PET-OMAD-S+D3(BJ) (machine-learned potential) run on Na2ZnSiSe4 in I-4 (remark: doubtful: it relaxed to a cell whose proportions differ from the given one's by over 8%) finished: E_form = -0.75 eV per atom
r2SCAN run on TiNbZn4 in F-43m finished: E_form = -0.19 eV per atom
SevenNet-l3i5+D3(BJ) (machine-learned potential) run on Sn3ZrSSe7 in P3m1 finished: E_form = -0.62 eV per atom
LDA run on Zn3Sn3SeTe5 in P2/m (remark: doubtful: it includes the strain energy of another functional's geometry) finished: E_form = -0.18 eV per atom
HSE06 run on Fe2Co2Sn in R-3m (remark: doubtful: it includes the strain energy of another functional's geometry) finished: E_form = -0.11 eV per atom
PBEsol run on Zr2Hf2O in P4/mmm finished: E_form = -1.17 eV per atom
LDA run on C8H7PO2 in P2_1 (remark: doubtful: it includes the strain energy of another functional's geometry) finished: E_form = -0.15 eV per atom
MACE-MPA-0 (machine-learned potential) run on Pd2CoGe4 in C2/m finished: E_form = -0.28 eV per atom
RPA@r²SCAN run on Ba2Cs2PAs in P4mm (remark: doubtful: it includes the strain energy of another functional's geometry) finished: E_form = -0.86 eV per atom
PET-OMAD-S+D3(BJ) (machine-learned potential) run on InCd2NaSe4 in I-42m finished: E_form = -0.59 eV per atom
SevenNet-0 (machine-learned potential) run on CuPt2Co3 in C2/m finished: E_form = -0.06 eV per atom
HSE06 run on wilkmanite (trinickel tetraselenide) in C2/m finished: E_form = -0.29 eV per atom
RPA@r²SCAN run on carbon diselenide in P4_2/mnm, initial space group P42/mnm finished: E_form = 0.67 eV per atom
SCAN run on LaRe2B2 in I4/mmm (remark: doubtful: it includes the strain energy of another functional's geometry) finished: E_form = -0.21 eV per atom
PBEsol run on PbSrBa in P4/nmm finished: E_form = -0.56 eV per atom
PBEsol run on RuGdNaH6 in F-43m finished: E_form = -0.54 eV per atom